Calculations on a silicon substitutional on aluminum in SrTaIr2Al (space group I-4m2) (substitution level 1/5) with DFT (PBEsol) yield a density of electronic states g(E) within roughly 0.4 eV on either side of the Fermi level of 0.743 states/eV per atom. With PET-OMat-S (machine-learned potential), we obtain for a (001)-oriented CrP4 surface (space group C2/c) (5.3 Å thick film) a surface energy of 0.78 J/m^2. Calculations on HgIn2PbBr4 (space group C2/m) with DFT (LDA) (remark: doubtful: it relaxed to a cell whose proportions differ from the given one's by over 8%) yield a compression modulus of 30 GPa. Calculations on a (100)-oriented Pt4Pd4Bi surface (space group I4/mmm) (8.5 Å thick film) with DFT (r2SCAN) yield a mean NN distance of 2.713 Å, a film thickness measured between the outermost atomic centers of 7.041 Å and a shortest interatomic contact of 2.667 Å. Calculations on a neutral zinc-on-silicon antisite defect in Ag2ZnSiTe4 (space group I-42m) (32-atom supercell, referenced to the pure elements) with DFT (PBEsol) yield an energy of formation of -0.33 eV. With DFT (PBEsol), we obtain for a slab cut parallel to the (110) plane of Ca5ZnIn4 (about 8 Å thick, with aluminum in place of the outermost indium) a work function of 3.41 eV. Calculations on a silver substitutional on rhodium (site 2 of 3) in Sr2MgRh4As3 (space group C222) (substitution level 1/12) with MACE-MPA-0 (machine-learned potential) yield a substitutional energy of 1.16 eV. With DFT (r2SCAN), we obtain for Co10Ni5Pt (space group Immm) a mass per unit volume of 10.16 g/cm^3, a mean NN distance of 2.445 Å, a cell length a of 7.001 Å, a unit-cell edge length b of 7.029 Å, a unit-cell edge length c of 7.163 Å and an average bond length from Pt to its 12 closest atoms of 2.541 Å. Calculations on Ru2CoNi2Al5 (space group P4mm) with DFT (r2SCAN) yield a density of electronic states g(E) within roughly 0.4 eV on either side of the Fermi level of 0.398 states/eV per atom. With DFT (r2SCAN), we obtain for the (010) surface of CsOsNO3 (space group Pnma) (10.9 Å film) a computed band gap of 3.12 eV. With DFT (r2SCAN), we obtain for FeRu3Al12 (space group Amm2) a median ħω of optical transitions of 2.977 eV and an energy of mixing ΔE_mix (reference states: FeAl3 and RuAl3, both in space group P42/mnm) of 4.703 meV atom⁻¹. Calculations on a (010)-oriented NbTi5C6 surface (space group C2/m) (13.8 Å thick film) with v2-sregTM yield a work function of 3.88 eV. Calculations on a (100)-oriented MnCo3 surface (space group I4/mmm) (8.6 Å thick film) with hybrid DFT (HSE06) yield a density of electronic states g(E) within roughly 0.2 eV on either side of the Fermi level of 0.253 states/eV per atom, a spin polarization around the Fermi energy of 6.87 % and a max. atomic spin moment m_s of 4.098 Bohr magnetons. Calculations on a cadmium substitutional on copper (site 1 of 4) in Pt4PdCu7 (space group P-3m1) (3.57% Cd substitution) with DFT (r2SCAN) yield a density of electronic states g(E) within roughly 0.4 eV on either side of the Fermi level of 0.382 states/eV per atom. With DFT (r2SCAN), we obtain for a (11-20)-oriented ordered Ba0.5Ca0.5ZnSn surface (space group P-3m1) (4.7 Å thick film) (remark: doubtful: it includes the strain energy of another functional's geometry) a surface energy of 0.72 J/m^2. Calculations on a ruthenium substitutional on germanium in D019 Fe3Ge (substitution level 1/6) with LAK yield a density of electronic states g(E) within roughly 0.4 eV on either side of the Fermi level of 0.616 states/eV per atom, a spin polarization around the Fermi energy of -43.95 %, a net spin magnetic moment per cell of 49.76 Bohr magnetons and a max. atomic spin moment m_s of 2.874 Bohr magnetons.